Calculations on Ni2Ge on CdS(0001) with r2SCAN yield a γ_int of 1.04 J/m^2. With r2SCAN, we obtain for the interface between VSi2 and GaAs(001) a γ_int of 1.68 J/m^2. Calculations on the interface between TaGe2 and Ga2AsP(110) with r2SCAN yield a γ_int of 1.06 J/m^2. Calculations on the interface between Os and BP(110) with r2SCAN yield a γ_int of 2.53 J/m^2. With r2SCAN, we obtain for LaPt5 on ZnTe(001) a γ_int of 0.46 J/m^2. With r2SCAN, we obtain for the interface between Li and AlGaSb2(001) a γ_int of -2.20 J/m^2. With r2SCAN, we obtain for Ca5Si3 on Si(001) a γ_int of 0.27 J/m^2. Calculations on the interface between LaPt5 and AlGaN2(000-1) with r2SCAN yield a γ_int of 1.28 J/m^2.